Simulation summary

[rev-vdW-DF2] SiO2(101) (α-cristobalite, 4.9 single silanols/nm²), band of the O-H stretch of weakly hydrogen-bonded OH bonded to Si (the lower in wavenumber of 2 such; one mode per cell) at the reacting site before the step O-H* + Si(nPr)Cl3 → O-SiCl3* + C3H8, simulation cell of 1.6 nm² (remark: such values missed their lab check in r2SCAN+rVV10): ν̃_harm = 3540 cm⁻¹